Formula; Symmetry; Case; measured; Method; Remark; Result
V3NiGe2Si2; Pmm2, No. 25; -; -; MACE-MPA-0 (machine-learned potential); without LO-TO splitting; highest zone-center phonon 315 cm⁻¹
BeCdSnO4; I-4; -; -; HSE; -; bulk modulus 95 GPa
Fe3Pt12Cu; P4/mmm; -; -; GGA-PBEsol; not the ground state; "density of states within about 0.4 eV of the Fermi level 0.981 states/eV per atom; spin polarisation near the Fermi level -27.59 %; shear modulus (Hill average) 95.47 GPa; Young's modulus (Hill average) 255.0 GPa; elastic constant C11 350.7 GPa; elastic constant C12 212.3 GPa"
Al2Te3 (aluminium telluride); I4_1md, No. 109; -; -; GGA-PBEsol; -; elastic Debye temperature 159.9 K
TiTe; Cmcm; -; -; r²SCAN; -; calculated band gap 0.00 eV
ordered VPtSe3.5Te0.5; P3m1, No. 156; FM; -; rVV10; -; formation energy -0.42 eV per atom
Ba2RuCoO6; Fm-3m, No. 225; -; -; GGA-PBEsol; -; volume 12.4 Å³ per atom
Ta3Sn; Pm-3n; +3% uniaxial strain along [111], other dimensions held; unstrained Ta3Sn (A15, Pm-3n): band gap = 0 eV (a metal, no gap); r²SCAN; -; calculated band gap 0.00 eV